[PBEsol+DMFT] n = 2 Ruddlesden–Popper Ti₂Sr₃O₇, Mo(Sr) (12-fold site), 8.33% Mo: max. long-lived d moment (PM state) = 3.766 μB, max. d-shell μ_inst = 3.848 μB
[PBEsol] VCaO₃, slab model of the (100) surface, about 8 Å thick, with Se for the outermost O: work function = 4.77 eV
[r2SCAN] Zn₂HgTe₃ (P3m1, No. 156), (11-20)-oriented surface, 4.4 Å film: surface formation energy = 0.19 J m⁻²
[HSE06] Rh₂EuGe₂ (I4/mmm, No. 139), (100)-oriented surface, 4.1 Å film: work function = 4.18 eV
[PBEsol] PdLaGeP (P4/nmm, No. 129), (100)-oriented surface, 8.3 Å film: density of electronic states g(E) within roughly 0.2 eV on either side of the Fermi level = 0.497 states/eV per atom
[PBEsol+D3] GaInTe₃ (P1, No. 1), neutral Ga(In), 30-atom cell: computed HOMO-LUMO gap = 0.145 eV
[HSE06] CuFeSe2 (P-42m): computed widest DOS gap near the Fermi level EF = 1.321 eV, computed HOMO-LUMO gap = 1.321 eV, maximum site-projected spin moment = 3.705 μB
[optB88-vdW] PtCoLa₂O₆ (P2₁/c, No. 14), (010)-oriented surface, 5.8 Å film: maximum site-projected spin moment = 1.865 μB
[PBEsol] Co₄Nb₃TiSi₄ (Pm, No. 6): density of electronic states g(E) within roughly 0.4 eV on either side of the Fermi level = 0.595 states/eV per atom, enthalpy of mixing ΔH_mix from the R-3m end members NbCoSi and TiCoSi = -4.495 meV per atom
[r2SCAN+D3(BJ)-ATM] t-ZrO₂, Ca(Zr), 1 in 16: energy of substitution = 7.20 eV
[HSE06] GaIn₂As₃ (P2₁, No. 4), neutral Ga(In) (site 2 of 2), 24-atom cell: computed widest DOS gap near the Fermi level EF = 0.546 eV, computed HOMO-LUMO gap = 0.546 eV
[DD-r2SCANH] β-ZnP₂, Au(P) (site 4 of 4), 1 in 16: computed widest DOS gap near the Fermi level EF = 0.618 eV, computed HOMO-LUMO gap = 0.618 eV; vs experiment: undoped ZnP2 (black modification (type 2), P21/c): band gap 1.6 eV (single crystal, 2 K, from D exciton series, E perpendicular to c)
[SG4] Pb₂Pd (I4/mcm, No. 140), (100)-oriented surface, 17.2 Å film (remark: doubtful: it includes the strain energy of another functional's geometry): surface formation energy = 0.72 J m⁻²
[LDA] Re2SeTe3 (P-1), neutral Re interstitial, 36-atom cell, from the pure elements (remark: doubtful: it includes the strain energy of another functional's geometry): formation enthalpy = 4.11 eV
[PBEsol] Ho2CF2 (P-3m1): total magnetic moment per atom = 1.60 μB/atom
[HSE12] Ba2Pt4InSn (P-3m1), (10-10) surface, 4.0 Å film (remark: doubtful: it includes the strain energy of another functional's geometry): surface formation energy = 1.09 J m⁻²
[PBEsol] HfCuZn (P-62m): density of electronic states g(E) within roughly 0.2 eV on either side of the Fermi level = 0.627 states/eV per atom, modulus of rigidity (Hill average) = 59.39 GPa, Young's modulus (Voigt–Reuss–Hill average) = 156.3 GPa, single-crystal elastic constant C11 = 215.1 GPa, single-crystal elastic constant C12 = 81.46 GPa, single-crystal elastic constant C13 = 129.7 GPa
[HSE06] Y3PSb2 (I4/mmm), (100) surface, 4.2 Å film: VBM depth below vacuum = 4.41 eV
[BEEF-vdW] CSi₃ (Pmmn, No. 59): mean atomic volume = 15.0 Å^3/atom
[PBEsol] Ge₂Si₃C₃ (Pm, No. 6), Al(C) (site 1 of 3), 1 in 12: density of electronic states g(E) within roughly 0.4 eV on either side of the Fermi level = 0.143 states/eV per atom
[r2SCAN] SnGe7Se7Te (Pmm2), neutral Ge vacancy (site 1 of 5), 32-atom cell: mean outward NN displacement Δr around the defect = 0.039 Å
[mBEEF] ordered Cs₀.₅K₀.₅NaTe (P-3m1, No. 164), (10-10)-oriented surface, 4.6 Å film: VBM depth below vacuum = 3.42 eV
[r2SCAN] TaMoS4 (P1), neutral S vacancy (site 4 of 4), 36-atom cell, from the pure elements (remark: doubtful: it includes the strain energy of another functional's geometry): formation enthalpy = 2.75 eV
[PBEsol] CdZn5Se4Te2 (Cm), Hg substituting for Zn (site 5 of 5), 1 in 15: energy of substitution = 0.88 eV